Calculated properties

Within r2SCAN, Ba8IrPtAu2(010) surface in P2/m, no. 10 (terminated by Ba2Pt over Ba2Au) is found to have a work function of 2.3 eV.

A hydrogen interstitial (H_i) in Cs3ZnH5 in I4/mcm, no. 140 (atomic chemical potentials pinned by the products of host decomposition) was studied in r2SCAN with HSE06 band edges, where its formation energy with Fermi level in mid gap equals 1.19 eV.

Al and In on each other's sites in Sr11In3Al4 in Fm-3m (charge: 0) was studied in r2SCAN, where its energy to exchange two nearby atoms equals 0.43 eV.

The hydrogen-vacancy pair (H_i–V_Hf) in monoclinic HfO2 was studied in HSE06 (remark: the host may rearrange around v_Hf–H_i(0)), where its net spin moment (charge 0) equals 1 μB.

YRh4Si2(001) surface in Pnma, no. 62 (terminated by Rh over Si) was studied in r2SCAN, where its outer atoms move out from slab middle (Rh) equals -0.29 Å.

Within HSE06, the vacancy-gallium pair (V_Al–Ga_Al) in alpha-Al2O3 in R-3c, no. 167 (remark: Ga_Al–v_Al can rearrange into a lower defect; another spin is within 0.1 eV) is found to have a net spin moment (charge 0) of 1 μB.

Within r2SCAN+rVV10 with HSE06 band edges, the hydrogen interstitial (H_i) in tetradymite-type Sb2Te2Se in R-3m, no. 166 (in the growth regime where the defect forms most readily) is found to have a formation energy with Fermi level at valence band top (charge +1) of 1.56 eV, a formation energy with Fermi level at valence band top (charge 0) of 1.91 eV and a formation energy with Fermi level at valence band top (charge -1) of 2.33 eV.

The hydrogen interstitial (H_i) in GaAl3N4 in P-43m, no. 215 was studied in HSE06, where its transition level above valence band (+1/-1) equals 3.09 eV and its transition level below conduction band (+1/-1) equals 1.54 eV.